First-principles data

r²SCAN gives S solute at the (20-21)[1-210] symmetrical tilt grain boundary in hcp Ru (best interstitial site found, one segregated atom per 0.72 nm² of boundary plane) (remark: this method missed its lab check) a ΔE_seg (bulk Ru substitutional reference, negative = exothermic segregation) of -0.59 eV. PBEsol predicts that Pd at the coincidence interface of Ru(0001) with O-terminated α-quartz SiO2(0001) (one solute atom per 0.82 nm², matched at 13:4 surface cells, rotated by 13.9°, SiO2 strained by -0.9% and -0.9%) (remark: not checked against measurements; an idealized interface, with no sites tried inside the SiO2) has a segregation energy at the preferred site with respect to the substitutional position in bulk Ru (negative = exothermic) of -0.76 eV.